First-principles data

When HfS3Se3TiZr (R3, No. 146) is calculated with TASK, the calculated band gap is 0.9 eV.

When a neutral missing Ni atom (VNi) (7-fold site) in Ge2Ni3Zr (P6_3/mmc, No. 194) (periodic cell with 36 atoms) is calculated with r²SCAN+rVV10, the density of states within about 0.4 eV of the Fermi level is 0.600 states/eV per atom.

When ordered HfTe0.5Se2.5 (Pm, No. 6) is calculated with rVV10, the density of states within about 0.4 eV of the Fermi level is 0.218 states/eV per atom, the shear modulus (Hill average) is 20.22 GPa, the Young's modulus (Hill average) is 51.77 GPa, the highest zone-centre vibration of the computed cell is 216.6 cm⁻¹, the energy of mixing from HfTe3 and HfSe3 in the P-1 structure is -8.041 meV/atom and the Poisson's ratio (Hill average) is 0.280.

When an Au-for-Co substitution (AuCo) (site 1 of 4) in Co4Si5 (P2_1/m, No. 11) (1 of 16 replaced) is calculated with PET-OMat-S (machine-learned potential), the substitution energy is 1.7 eV.

We ran rVV10 on a Se-for-O substitution (SeO) (site 1 of 2) in chromyl fluoride (P2_1/c, No. 14) (1 of 16 replaced) (remark: doubtful: a label or description may not fit the structure that was computed) and found that its substitution energy is 2.4 eV.

When Ga10PdSr2(101) (I4/mmm, No. 139) (12.9 Å thick film) is calculated with vdW-DF2 (remark: doubtful), the density of states within about 0.2 eV of the Fermi level is 0.352 states/eV per atom.

We ran r2SCAN on Al4Ir2Mn (R-3m, No. 166) and found that its energy of formation is -0.9 eV/atom.

We ran DD-RSH-CAM on an Y-for-Zr substitution (YZr) in Ge2O6Zr (C2/c, No. 15) (1 of 4 replaced) and found that its calculated widest gap near the Fermi level is 5.124 eV, its calculated gap between filled and empty levels is 1.175 eV, its net spin moment of the cell is 1 μB and its largest spin moment on one atom is 0.440 μB.

When AgGa2Pd2Sc(11-20) (P-3m1, No. 164) (8.8 Å thick film) is calculated with HISS, the calculated band gap is 0.0 eV.

We ran r²SCAN+SOC on GeSiTi2V2 (P4mm, No. 99) and found that its density of states within about 0.4 eV of the Fermi level is 0.552 states/eV per atom.

When a film, in (100) orientation, of ordered W0.5Mo0.5 (around 8 angstroms thick, outermost molybdenum swapped out for ruthenium) is calculated with PBEsol, the calculated band gap is 0.0 eV.

When Cl substituting for O (4-fold site) in TiTa3O6 (R-3) (1 in 24) is calculated with r2SCAN, the substitution energy is 4.0 eV.

We ran PBEsol on As substituting for S (2-fold site) in Au5BiS4 (P-1) (1 in 12) and found that its substitution energy is 0.8 eV.

We ran r2SCAN on a neutral missing Np atom (VNp) in neptunium disilicide (C2/c, No. 15) (periodic cell with 24 atoms) and found that its density of states within about 0.4 eV of the Fermi level is 0.640 states/eV per atom, its spin polarisation near the Fermi level is 0.96 %, its net spin moment of the cell is 3.668 μB and its largest spin moment on one atom is 3.698 μB.

When the (001) surface of PbTe2 (Pnnm) (4.7 Å film) is calculated with SCAN, the calculated smallest direct gap is 1.161 eV.

When VOF (Pnma) is calculated with r2SCAN, the net moment is 0.7 μB/atom.

We ran HSE06 on the (10-11) surface of ilmenite-type MgGeO3 (R-3) (12.3 Å film) and found that its ionization energy is 7.1 eV.

We ran PBEsol on ordered Ba0.5Sr0.25Ca0.25(110) (F-43m, No. 216) (16.6 Å thick film) and found that its surface energy is 0.4 J/m2.

When Al3Sr2 (Cmcm, No. 63) is calculated with HSE06, the energy of formation is -0.2 eV/atom.

When a Ga-for-Si substitution (GaSi) (10-fold site) in AuCo2Si4 (R-3m, No. 166) (1 of 16 replaced) is calculated with AM05, the density of states within about 0.4 eV of the Fermi level is 0.396 states/eV per atom.

We ran r²SCAN+D3(BJ) on IPoSb (C2/m, No. 12) and found that its calculated widest gap near the Fermi level is 0.668 eV and its calculated gap between filled and empty levels is 0.668 eV.

We ran PBEsol on Ta substituting for Nb in A15 Nb3Ge (Pm-3n) (1 in 24) and found that its density of states within about 0.4 eV of the Fermi level is 1.092 states/eV per atom.

When HfInPd (P-62m, No. 189) is calculated with r²SCAN-L, the density of states within about 0.2 eV of the Fermi level is 0.466 states/eV per atom.

We ran PBEsol on a Si-for-Ge substitution (SiGe) (8-fold site) in CaGe3Zn4 (P4/mmm, No. 123) (1 of 12 replaced) and found that its density of states within about 0.4 eV of the Fermi level is 0.222 states/eV per atom.